Relaxed structures from a DFT study of the aqueous cleavage of the Ge-Si bond of Ge(SiH3)2(OH)-SiH3 (a cluster model of SiGe) by water (helped by H3PO4); 3 further explicit waters

They can include metastable forms and fragments. Learned potentials proposed many of the starting structures.

The reactants' complex (1 Ge, 21 H, 9 O, 1 P and 3 Si atoms, singlet), relaxed in B3LYP-D4 in a continuum of water:
35
pbc="F F F"
O -1.087 -1.711 1.385
Ge 0.592 -2.62 1.133
Si 1.965 -1.585 2.812
Si -0.054 -4.886 1.584
Si 1.248 -2.168 -1.137
O -1.2 4.805 -0.848
O -1.238 1.162 -0.623
P -0.537 1.589 0.647
O 1.027 1.714 0.389
O -1.036 3.029 1.099
O -0.713 0.691 1.851
O -0.894 2.814 -2.697
O 1.733 2.697 -1.957
O -2.461 -1.22 -0.731
H -1.668 -1.676 0.546
H 2.521 -0.305 2.314
H 1.145 -1.352 4.026
H 3.071 -2.524 3.123
H -0.549 -4.989 2.979
H 1.131 -5.761 1.401
H -1.126 -5.284 0.638
H 1.469 -0.716 -1.325
H 0.197 -2.648 -2.068
H 2.512 -2.909 -1.382
H -0.426 5.388 -0.874
H -1.115 4.224 -1.642
H -0.942 -0.685 1.622
H 1.295 2.108 -0.499
H -1.08 3.72 0.365
H -1.119 2.122 -2.018
H -1.379 2.593 -3.506
H 2.096 3.593 -1.882
H 0.856 2.807 -2.397
H -2.197 -1.694 -1.535
H -2.036 -0.321 -0.793

The products' complex (1 Ge, 21 H, 9 O, 1 P and 3 Si atoms, singlet), relaxed in B3LYP-D4 in a continuum of water:
35
pbc="F F F"
O 0.558 0.388 -2.023
Ge 1.726 1.511 -1.155
Si 3.898 0.708 -1.776
Si 0.955 3.778 -1.41
Si -1.799 -2.455 3.611
O -1.98 1.12 -1.328
O 0.613 -3.765 0.567
P 0.536 -2.321 0.254
O -0.826 -1.625 0.655
O 0.73 -2.07 -1.287
O 1.622 -1.512 1.05
O -2.702 -1.505 -1.095
O 1.577 1.041 0.618
O -1.08 1.085 1.263
H -0.382 0.668 -1.888
H 4.923 1.451 -1.002
H 4.099 0.93 -3.228
H 3.964 -0.739 -1.462
H 0.696 4.035 -2.847
H -0.289 3.95 -0.622
H 2.008 4.694 -0.909
H -2.454 -1.179 3.234
H -0.327 -2.295 3.609
H -2.237 -2.826 4.983
H -2.619 -0.538 -1.278
H -2.434 1.901 -1.678
H -2.202 -3.532 2.677
H -1.048 0.104 1.251
H 0.654 -1.096 -1.593
H -3.589 -1.626 -0.723
H -1.587 -1.666 -0.028
H 0.676 1.249 0.967
H 1.633 -0.503 0.887
H -1.785 1.306 -0.379
H -1.528 1.331 2.086

An intermediate (1 Ge, 21 H, 9 O, 1 P and 3 Si atoms, singlet), relaxed in B3LYP-D4 in a continuum of water:
35
pbc="F F F"
O 1.348 -2.803 -0.443
Ge 0.735 -0.425 -0.542
Si 1.719 -0.159 1.622
Si 2.159 -0.275 -2.459
Si -1.489 -1.257 -0.906
O -2.216 0.442 2.76
O -0.171 3.699 0.323
P -0.844 2.421 -0.372
O 0.372 1.549 -0.682
O -1.478 2.926 -1.727
O -1.922 1.821 0.46
O -0.23 -3.822 1.464
O -1.069 -1.976 3.272
O 0.187 3.383 -3.698
H -1.44 -1.086 3.043
H 2.995 0.582 1.442
H 2.003 -1.455 2.283
H 0.816 0.655 2.47
H 3.304 0.616 -2.137
H 1.385 0.336 -3.571
H 2.676 -1.597 -2.888
H -2.251 -1.383 0.356
H -1.397 -2.589 -1.553
H -2.187 -0.325 -1.825
H -2.042 0.944 1.924
H -2.005 1.063 3.473
H -0.803 4.388 0.591
H 0.811 -3.229 0.28
H -0.819 3.125 -2.466
H -1.029 -4.217 1.084
H -0.373 -1.801 3.921
H 2.275 -2.954 -0.203
H -0.556 -3.12 2.085
H 0.914 3.974 -3.443
H 0.622 2.548 -3.938
